Computed values

| compound | space group | functional | result |
|---|---|---|---|
| tetragonal AgIrCo | I4mm, No. 107 | r2SCAN | volume 14.4 Å³/atom |
| tetragonal HfCs2BrI5 | I4mm, No. 107 | PBEsol | mean electronic relative permittivity 4.301; long-wavelength refractive index (mean over directions) 2.074; birefringence (extraordinary less ordinary index) -0.050 |
| Ga4SiGe3P4 | Cm | PET-MAD-S 1.6 (machine-learned potential) | elastic Debye temperature 398.5 K |
| Sr2Li3Al4Si | P-4m2 | r2SCAN | formation energy -0.15 eV/atom |